Calculations on a surface Al atom (bonded to 5 O; 3.0 Å below the adsorbate-free surface's top heavy atom) beside reacted InMe3 (split into C2H6In (on O) and CH3 (on Al)) on bare amorphous Al2O3 (coverage 0.90 per nm²) with r²SCAN on r²SCAN+rVV10 geometries (remark: one small patch, and a learned potential made the glass; other products may be lower) yield a Bader charge on Al in the ground state of 2.50 e and a QTAIM charge of Al in the presence of the core hole, including the hole's charge of 2.92 e.